Calculated properties

formula & symmetry & functional & energy of formation [eV/atom] \\
\hline
MgReF6 & R-3 & r2SCAN & -2.91 \\
MgIrGe & Pnma & PBEsol & -0.49 \\
CaAgAs & P4/nmm & r2SCAN & -0.85 \\
TmPtP & P-6m2 & r2SCAN & -1.50 \\
MgRhGa & Pnma & r2SCAN & -0.57 \\
PbThF8 & P-1 & r2SCAN & -3.24 \\
CeGd2O4Cl & I-4m2 & r2SCAN & -3.50 \\
Pb8O5(AsO4)2 & C2/m & r2SCAN & -1.38 \\